Calculated properties

## ordered CaS₀.₂₅Se₀.₇₅ (Cmmm, no. 65), -1.2% biaxial strain in the (001) plane
DFT (r2SCAN) results
remark: without LO-TO splitting
highest phonon wavenumber at q = 0 (without LO–TO splitting): 272 cm⁻¹

## Zr2AgZn (P4/mmm)
DFT-PBEsol results
formation enthalpy: -0.17 eV atom⁻¹

## ordered Ta₅Mo₀.₅W₀.₅ (C2/m, no. 12), +0.75% biaxial strain in the (001) plane
DFT (r2SCAN) results
longest Mo bond length in the first coordination shell: 2.876 angstrom
(001) out-of-plane strain: -0.845 %

## Sn₄PbGeSi₂ (Cm, no. 8), +3% biaxial strain in the (001) plane
DFT (LDA) results
lowest q = 0 optical phonon frequency ν_opt (minus sign if imaginary): 33.21 cm⁻¹

## Ru3Ir (Pmm2)
DFT-PBEsol results
remark: doubtful
average Fermi velocity: 5.541 10⁵ m/s

## LaCo₂Ge₂ (I4/mmm, no. 139)
PET-OMat-S (machine-learned potential) results
frequency of the highest optical mode at Γ in the computed cell: 270.9 cm⁻¹

## AgScS₂ (P3m1, no. 156)
DFT-PBEsol results
formation enthalpy: -1.24 eV atom⁻¹

## Co₄CuAgAl₄ (Pm, no. 6)
PBEsol+SOC results
density of electronic states g(E) within roughly 0.4 eV on either side of the Fermi level: 0.850 states/eV per atom
largest local magnetic moment (spin contribution): 0.986 μB
maximum magnitude of the site-projected orbital moment: 0.074 μB

## Ba₄MgSn (P4/mmm, no. 123)
DFT-PBEsol results
remark: without LO-TO splitting
highest phonon wavenumber at q = 0 (without LO–TO splitting): 164 cm⁻¹

## WPtCd (P4/nmm), +3% biaxial strain in the (001) plane
LAK results
density of electronic states g(E) within roughly 0.2 eV on either side of the Fermi level: 0.546 states/eV per atom

## CsCuAlF₆ (C2, no. 5), on the lattice of CsAgAlF6
hybrid DFT (HSE06) results
largest local magnetic moment (spin contribution): 0.845 μB

## MoBr₆ (P-31m, no. 162), at 4.5 GPa
rVV10 results
V/N: 25.2 Å3/atom

## ordered Ba₀.₁₂₅Sr₀.₈₇₅Si₂ (Pm, no. 6)
DFT-PBEsol results
remark: doubtful
mean electronic dielectric constant ε_∞: 16.34
long-wavelength refractive index n_∞ averaged over polarisation directions: 4.043

## KZn₄Sb₃ (P4/mmm, no. 123)
DFT (LDA) results
density of electronic states g(E) within roughly 0.2 eV on either side of the Fermi level: 0.115 states/eV per atom

## GaAsSiTe (P3m1, no. 156)
rev-vdW-DF2 results
G_VRH: 20.02 GPa
VRH-averaged elastic modulus E: 49.28 GPa
elastic constant C11: 99.99 GPa
elastic constant C12: 22.27 GPa
elastic constant C13: 18.13 GPa
elastic constant C33: 23.84 GPa

## Pb₄As₂ClBr (P2/m, no. 10)
SevenNet-l3i5 (machine-learned potential) results
formation enthalpy: -0.49 eV atom⁻¹